| Crystal | Symmetry | Functional | Result |
|---|---|---|---|
| RbCuF₃ | P4/mbm | r2SCAN+rVV10 | largest atomic moment 0.72 μB; magnetisation 0.00 T; lead of parallel spins over the best other order -55 meV per magnetic atom |
| CuScSnSe₃ | Ama2 | r²SCAN | calculated band gap 1.02 eV |
| BPS3 | P213 | r2SCAN+rVV10 | energy of formation -0.32 eV/atom |
| AgNi₂Cl₇ | P2/c | r²SCAN | largest atomic moment 1.59 μB; magnetisation 0.09 T; lead of parallel spins over the best other order -5 meV per magnetic atom |
| Pa₂O₄S | Cmmm | r²SCAN | volume 17.9 Å³/atom |
| Co₂CrSbO₆ | R3 | r2SCAN+U | net moment 0.30 μB/atom |
| Mn2As2O7 | C2/m | r²SCAN | net moment 0.00 μB/atom |
| Ba₂H₃I | P3̄m1 | HSEsol | energy of formation -1.04 eV/atom |
| Mn2CrI6 | Pnnm | r2SCAN+U+rVV10 | net moment 0.00 μB/atom |
| U2AsN2 | I4/mmm | r²SCAN | energy of formation -1.55 eV/atom |
| LaMnSbN | P4/nmm | r2SCAN+rVV10 | energy of formation -0.78 eV/atom |
| Cs₂Hg₆Te₇ | P4₂nm | r2SCAN+rVV10 | density 6.94 g/cm³; energy above competing phases 39 meV/atom; cohesive energy 1.97 eV/atom |